Simulation summary

formula  symmetry  case  theory  remark  result
monoclinic zirconia  #14  nitrogen interstitial defect, charge +2, spin 1/2, about C1 symmetry, nucleus: O with 1 N at 1.36 Å and 3 Zr at 2.26 to 2.44 Å, 1.36 Å from the atom with the most spin  DD-PBE0 on HSE06 geometries  -  isotropic ¹⁷O hyperfine coupling a -13.3 MHz; axial ¹⁷O hyperfine coupling b (A∥ = a + 2b) -22.7 MHz; quadrupole coupling eQVzz/h of ¹⁷O -11.8 MHz; net spin on the atom (in its Voronoi cell) 0.119 electrons
amorphous carbon-doped silicon oxide (SiCOH) with a methyl/Si molar ratio of two thirds (represented by Si₂₇C₁₈O₄₅H₅₄)  -  reaction Si-CH3 + NH3 → Si-NH2 + CH4 of one molecule with one Si-CH3 bond, at one 1.83 Å bond picked as typical, with the attacked Si bonded to 3 O and 1 C, and the leaving C to 3 H and 1 Si at angles of 108°, 111° and 113° to the bond  r2SCAN+rVV10  this method missed its lab check on reaction energies; the glass is a bond-switching model  reaction energy (from the free gas and the empty glass, with the by-product removed to the gas, negative if favourable) -0.79 eV